DFT (LDA) predicts that Ta$_2$W$_2$Mo (C2/m, #12) has a volume of 16.0 Å³/atom.
DFT (PBEsol) gives MnCN2 (P-6m2) an elastic Debye temperature of 450.8 K.
BEEF-vdW gives GaNbO4 (F-43m) (remark: without LO-TO splitting) a highest zone-center phonon of 989 cm-1.
rVV10 predicts that ordered AlTe$_{0.25}$Se$_{0.5}$S$_{0.25}$ (Pm, #6) has a hole mass (harmonic mean over directions) of 0.412 m_e, a shear modulus (Hill average) of 15.69 GPa, a Young's modulus (Hill average) of 39.85 GPa and a Poisson's ratio (Hill average) of 0.270.